formula  space group  case  theory  share of the density of states projected onto magnetic ions at the poorer gap edge in dynamical mean-field theory (0 if there is no gap or a wide band sets it) [%]
intermetallic Co3Ni2  R-3m  j: 1.2, double counting: fixed, kelvin: 600  r2SCAN+DMFT at 600 K with J = 1.2 eV and a fixed double counting  0.00
intermetallic Mn2Fe7  P-3m1  double counting: fixed, kelvin: 600  r2SCAN+DMFT at 600 K with a fixed double counting  0.00
barium copper iridium oxide (Ba2CuIrO6)  I4/m  double counting: following, kelvin: 600  r2SCAN+DMFT at 600 K  0.00
Ni13Pt2  P-1  double counting: fixed, kelvin: 600  r2SCAN+DMFT at 600 K with a fixed double counting  0.00